Relaxed structures from a DFT study of CH3O adsorbed on Mo(110) precovered with 8.9 Cl per nm²

They can include metastable forms and reference structures, such as a clean host or a free molecule. Learned potentials proposed many of the starting structures, and made any amorphous part.

A slab (CCl10H3Mo64O), relaxed in rev-vdW-DF2 with the first 32 atoms held:
79
Lattice="10.9074 0 0 -3.6358 10.2836 0 0 0 22.5" pbc="T T F"
Mo 0 0 6
Mo 2.727 0 6
Mo 5.454 0 6
Mo 8.181 0 6
Mo -0.909 2.571 6
Mo 1.818 2.571 6
Mo 4.545 2.571 6
Mo 7.272 2.571 6
Mo -1.818 5.142 6
Mo 0.909 5.142 6
Mo 3.636 5.142 6
Mo 6.363 5.142 6
Mo -2.727 7.713 6
Mo 0 7.713 6
Mo 2.727 7.713 6
Mo 5.454 7.713 6
Mo 0.909 1.285 8.226
Mo 3.636 1.285 8.226
Mo 6.363 1.285 8.226
Mo 9.089 1.285 8.226
Mo 0 3.856 8.226
Mo 2.727 3.856 8.226
Mo 5.454 3.856 8.226
Mo 8.181 3.856 8.226
Mo -0.909 6.427 8.226
Mo 1.818 6.427 8.226
Mo 4.545 6.427 8.226
Mo 7.272 6.427 8.226
Mo -1.818 8.998 8.226
Mo 0.909 8.998 8.226
Mo 3.636 8.998 8.226
Mo 6.363 8.998 8.226
Mo -0.902 2.567 10.395
Mo 7.279 2.576 10.44
Mo -1.81 5.136 10.382
Mo 0.915 5.136 10.396
Mo -0.002 7.704 10.441
Mo 2.73 7.709 10.392
Mo 4.55 10.282 10.394
Mo 2.713 0.013 10.534
Mo 1.815 2.573 10.5
Mo 4.528 2.579 10.534
Mo 3.636 5.148 10.502
Mo 6.332 5.156 10.51
Mo 5.446 7.718 10.509
Mo 8.158 7.736 10.51
Mo 1.824 10.28 10.455
Mo 7.266 10.281 10.502
Mo 9.102 1.254 12.503
Mo -0.112 3.932 12.52
Mo 1.855 6.431 12.503
Mo 3.645 8.989 12.518
Mo 3.648 1.278 12.65
Mo 5.476 3.837 12.639
Mo 8.152 3.882 12.62
Mo -0.941 6.444 12.622
Mo 7.374 6.355 12.57
Mo -1.792 8.983 12.639
Mo 6.356 1.306 12.685
Mo 0.887 8.999 12.684
Mo 0.871 1.355 12.816
Mo 2.647 3.87 12.815
Mo 4.494 6.466 12.842
Mo 6.308 9.034 12.84
O 2.41 2.152 14.15
Cl -0.695 2.442 14.518
Cl 1.098 4.986 14.513
Cl 4.737 10.141 14.549
Cl 4.936 0.366 14.616
Cl 6.93 3.049 14.621
Cl 4.255 4.644 14.641
Cl 6.281 7.128 14.616
Cl 2.929 7.577 14.554
Cl -0.563 7.878 14.621
Cl -2.962 9.864 14.641
C 2.492 2.094 15.594
H 2.415 1.048 15.915
H 3.454 2.51 15.916
H 1.665 2.681 16.013

A slab (CCl10H3Mo64O), relaxed in rev-vdW-DF2 with the first 32 atoms held:
79
Lattice="10.9074 0 0 -3.6358 10.2836 0 0 0 22.5" pbc="T T F"
Mo 0 0 6
Mo 2.727 0 6
Mo 5.454 0 6
Mo 8.181 0 6
Mo -0.909 2.571 6
Mo 1.818 2.571 6
Mo 4.545 2.571 6
Mo 7.272 2.571 6
Mo -1.818 5.142 6
Mo 0.909 5.142 6
Mo 3.636 5.142 6
Mo 6.363 5.142 6
Mo -2.727 7.713 6
Mo 0 7.713 6
Mo 2.727 7.713 6
Mo 5.454 7.713 6
Mo 0.909 1.285 8.226
Mo 3.636 1.285 8.226
Mo 6.363 1.285 8.226
Mo 9.089 1.285 8.226
Mo 0 3.856 8.226
Mo 2.727 3.856 8.226
Mo 5.454 3.856 8.226
Mo 8.181 3.856 8.226
Mo -0.909 6.427 8.226
Mo 1.818 6.427 8.226
Mo 4.545 6.427 8.226
Mo 7.272 6.427 8.226
Mo -1.818 8.998 8.226
Mo 0.909 8.998 8.226
Mo 3.636 8.998 8.226
Mo 6.363 8.998 8.226
Mo 8.189 0.002 10.361
Mo -0.904 2.563 10.421
Mo -1.814 5.146 10.427
Mo 0.912 5.131 10.363
Mo 0.02 7.708 10.396
Mo 2.73 7.709 10.419
Mo 1.819 10.263 10.447
Mo 2.717 0.013 10.505
Mo 10.897 0.005 10.496
Mo 1.814 2.566 10.507
Mo 4.522 2.588 10.533
Mo 7.271 2.573 10.461
Mo 3.628 5.148 10.494
Mo 6.345 5.153 10.529
Mo 5.448 7.72 10.519
Mo 8.146 7.735 10.511
Mo 9.085 1.207 12.54
Mo 0.013 3.902 12.505
Mo 1.667 6.323 12.529
Mo 3.764 9.149 12.515
Mo 3.658 1.25 12.643
Mo 6.333 1.32 12.645
Mo -0.968 6.445 12.593
Mo 7.293 6.419 12.648
Mo -1.694 8.923 12.569
Mo 5.461 3.854 12.658
Mo 8.184 3.884 12.677
Mo 4.434 6.452 12.742
Mo 0.942 8.984 12.653
Mo 0.873 1.281 12.827
Mo 2.701 3.863 12.837
Mo 6.404 9.048 12.896
O 2.418 2.125 14.134
Cl 2.715 7.707 14.33
Cl -0.682 2.409 14.476
Cl 4.803 0.242 14.643
Cl 6.834 2.892 14.592
Cl 1.159 4.941 14.588
Cl 8.753 5.635 14.626
Cl 6.053 7.229 14.628
Cl 4.825 10.112 14.622
Cl 4.263 4.692 14.674
Cl -2.736 9.705 14.652
C 2.491 2.089 15.579
H 2.433 1.049 15.918
H 3.441 2.533 15.899
H 1.649 2.667 15.981

A slab (CCl10H3Mo64O), relaxed in rev-vdW-DF2 with the first 32 atoms held:
79
Lattice="10.9074 0 0 -3.6358 10.2836 0 0 0 22.5" pbc="T T F"
Mo 0 0 6
Mo 2.727 0 6
Mo 5.454 0 6
Mo 8.181 0 6
Mo -0.909 2.571 6
Mo 1.818 2.571 6
Mo 4.545 2.571 6
Mo 7.272 2.571 6
Mo -1.818 5.142 6
Mo 0.909 5.142 6
Mo 3.636 5.142 6
Mo 6.363 5.142 6
Mo -2.727 7.713 6
Mo 0 7.713 6
Mo 2.727 7.713 6
Mo 5.454 7.713 6
Mo 0.909 1.285 8.226
Mo 3.636 1.285 8.226
Mo 6.363 1.285 8.226
Mo 9.089 1.285 8.226
Mo 0 3.856 8.226
Mo 2.727 3.856 8.226
Mo 5.454 3.856 8.226
Mo 8.181 3.856 8.226
Mo -0.909 6.427 8.226
Mo 1.818 6.427 8.226
Mo 4.545 6.427 8.226
Mo 7.272 6.427 8.226
Mo -1.818 8.998 8.226
Mo 0.909 8.998 8.226
Mo 3.636 8.998 8.226
Mo 6.363 8.998 8.226
Mo 4.548 2.576 10.338
Mo 8.177 7.707 10.347
Mo 2.734 0 10.422
Mo 3.655 5.148 10.445
Mo 6.374 5.138 10.439
Mo -0.017 7.721 10.443
Mo -3.619 10.282 10.43
Mo 8.153 0.015 10.545
Mo 1.832 2.56 10.452
Mo 7.274 2.568 10.511
Mo 9.997 2.566 10.542
Mo -1.807 5.145 10.511
Mo 0.898 5.148 10.511
Mo 2.739 7.706 10.512
Mo 5.458 7.701 10.463
Mo 1.813 10.282 10.498
Mo 3.795 1.431 12.508
Mo 5.365 3.698 12.53
Mo 7.393 6.518 12.525
Mo -1.878 8.805 12.514
Mo 0.046 3.811 12.637
Mo 2.732 3.896 12.609
Mo 1.706 6.499 12.62
Mo 6.369 9.026 12.605
Mo 1.001 1.186 12.706
Mo 9.125 1.255 12.668
Mo 4.612 6.327 12.726
Mo 0.903 9.007 12.685
Mo 3.65 8.96 12.654
Mo 8.097 3.845 12.798
Mo -0.812 6.354 12.812
Mo 6.436 1.193 12.944
O 7.922 2.151 14.191
Cl -0.818 10.224 14.288
Cl 6.437 5.088 14.384
Cl 10.416 0.364 14.63
Cl 4.899 2.34 14.637
Cl 1.42 2.894 14.563
Cl 2.931 5.678 14.583
Cl -2.242 7.477 14.612
Cl 5.04 8.039 14.56
Cl -1.152 4.629 14.651
Cl 2.348 9.621 14.7
C 8.003 2.107 15.633
H 9.008 2.412 15.95
H 7.799 1.081 15.968
H 7.252 2.794 16.044

A slab (CCl10H3Mo64O), relaxed in rev-vdW-DF2 with the first 32 atoms held:
79
Lattice="10.9074 0 0 -3.6358 10.2836 0 0 0 22.5" pbc="T T F"
Mo 0 0 6
Mo 2.727 0 6
Mo 5.454 0 6
Mo 8.181 0 6
Mo -0.909 2.571 6
Mo 1.818 2.571 6
Mo 4.545 2.571 6
Mo 7.272 2.571 6
Mo -1.818 5.142 6
Mo 0.909 5.142 6
Mo 3.636 5.142 6
Mo 6.363 5.142 6
Mo -2.727 7.713 6
Mo 0 7.713 6
Mo 2.727 7.713 6
Mo 5.454 7.713 6
Mo 0.909 1.285 8.226
Mo 3.636 1.285 8.226
Mo 6.363 1.285 8.226
Mo 9.089 1.285 8.226
Mo 0 3.856 8.226
Mo 2.727 3.856 8.226
Mo 5.454 3.856 8.226
Mo 8.181 3.856 8.226
Mo -0.909 6.427 8.226
Mo 1.818 6.427 8.226
Mo 4.545 6.427 8.226
Mo 7.272 6.427 8.226
Mo -1.818 8.998 8.226
Mo 0.909 8.998 8.226
Mo 3.636 8.998 8.226
Mo 6.363 8.998 8.226
Mo 4.543 2.558 10.348
Mo 8.171 7.721 10.349
Mo 6.356 5.139 10.416
Mo 9.071 5.162 10.424
Mo -0.911 10.275 10.433
Mo 0.006 0.014 10.459
Mo 8.18 0.001 10.527
Mo -0.899 2.571 10.509
Mo 1.827 2.563 10.495
Mo 7.283 2.587 10.466
Mo 0.924 5.132 10.534
Mo 3.648 5.121 10.482
Mo -0.007 7.71 10.503
Mo 2.72 7.712 10.536
Mo 5.447 7.699 10.451
Mo 1.819 10.278 10.459
Mo 3.727 1.399 12.528
Mo 5.299 3.704 12.504
Mo 7.411 6.548 12.509
Mo -1.949 8.902 12.513
Mo -0.132 3.968 12.62
Mo 1.835 6.426 12.637
Mo 6.412 1.238 12.684
Mo 0.991 1.276 12.727
Mo 9.104 1.31 12.652
Mo 8.132 3.879 12.663
Mo 4.632 6.38 12.71
Mo 3.647 8.984 12.659
Mo 6.324 9.022 12.657
Mo -0.843 6.372 12.779
Mo 0.851 9.083 12.767
Mo 2.672 3.871 12.892
O 0.592 7.35 14.094
Cl 6.375 5.113 14.289
Cl -0.904 10.233 14.383
Cl 10.385 0.355 14.599
Cl 7.884 2.308 14.617
Cl 4.225 2.738 14.618
Cl 0.955 3.132 14.647
Cl -2.306 7.279 14.613
Cl 4.983 8.092 14.618
Cl 2.376 9.916 14.645
Cl 3.041 5.65 14.668
C 0.636 7.317 15.539
H 0.395 6.3 15.878
H 1.638 7.603 15.878
H -0.105 8.028 15.925

A slab (Cl10Mo64), relaxed in rev-vdW-DF2 with the first 32 atoms held:
74
Lattice="10.9074 0 0 -3.6358 10.2836 0 0 0 22.5" pbc="T T F"
Mo 0 0 6
Mo 2.727 0 6
Mo 5.454 0 6
Mo 8.181 0 6
Mo -0.909 2.571 6
Mo 1.818 2.571 6
Mo 4.545 2.571 6
Mo 7.272 2.571 6
Mo -1.818 5.142 6
Mo 0.909 5.142 6
Mo 3.636 5.142 6
Mo 6.363 5.142 6
Mo -2.727 7.713 6
Mo 0 7.713 6
Mo 2.727 7.713 6
Mo 5.454 7.713 6
Mo 0.909 1.285 8.226
Mo 3.636 1.285 8.226
Mo 6.363 1.285 8.226
Mo 9.089 1.285 8.226
Mo 0 3.856 8.226
Mo 2.727 3.856 8.226
Mo 5.454 3.856 8.226
Mo 8.181 3.856 8.226
Mo -0.909 6.427 8.226
Mo 1.818 6.427 8.226
Mo 4.545 6.427 8.226
Mo 7.272 6.427 8.226
Mo -1.818 8.998 8.226
Mo 0.909 8.998 8.226
Mo 3.636 8.998 8.226
Mo 6.363 8.998 8.226
Mo 0.024 0.005 10.445
Mo 2.734 0.007 10.438
Mo 4.542 2.574 10.354
Mo 7.252 2.574 10.448
Mo 3.66 5.147 10.445
Mo 6.369 5.149 10.438
Mo -0.02 7.715 10.448
Mo 8.178 7.715 10.354
Mo 5.457 -0.001 10.518
Mo 8.168 0.006 10.513
Mo -0.897 2.563 10.511
Mo 1.83 2.564 10.463
Mo -1.815 5.141 10.518
Mo 0.896 5.148 10.513
Mo 2.738 7.705 10.511
Mo 5.466 7.706 10.463
Mo 3.745 1.436 12.535
Mo 5.406 3.665 12.544
Mo 7.382 6.579 12.535
Mo -1.864 8.807 12.544
Mo 8.973 1.351 12.637
Mo 0.037 3.805 12.642
Mo 2.751 3.902 12.611
Mo 1.702 6.493 12.638
Mo 3.674 8.947 12.641
Mo 6.388 9.045 12.611
Mo 0.984 1.187 12.735
Mo 8.165 3.84 12.698
Mo 4.619 6.328 12.735
Mo 0.894 8.98 12.698
Mo 6.468 1.192 12.834
Mo -0.804 6.333 12.835
Cl 6.421 5.106 14.332
Cl -0.854 10.25 14.334
Cl 10.216 0.543 14.59
Cl 5.063 2.305 14.63
Cl 1.422 2.918 14.564
Cl -1.262 4.492 14.646
Cl 2.944 5.685 14.591
Cl -2.209 7.447 14.629
Cl 5.057 8.058 14.564
Cl 2.375 9.635 14.645
